Calculated properties

HSE06+D3 predicts that tetragonal PbBrF [P4/nmm] has a net moment of 0.00 μB/atom.
r2SCAN gives rhombohedral ULaO₄ [R3̄m] a net moment of 0.00 μB/atom.
rev-vdW-DF2 gives orthorhombic BaRaH₄ [Pmc2₁] a net moment of 0.00 μB/atom.
r2SCAN predicts that tetragonal Ga₂Ni₂Si [I4/mmm] has a net moment of 0.00 μB/atom.
r2SCAN predicts that LaPdGe [P4/nmm] has a net moment of 0.00 μB/atom.
r2SCAN predicts that AcCuO2 [R-3m] has a net moment of 0.00 μB/atom.
PBE gives orthorhombic Ba₃Si₄ [Immm] a net moment of 0.00 μB/atom.
r2SCAN gives hexagonal Ga₃Nb₂Hf₃ [P6₃/mcm] a net moment of 0.00 μB/atom.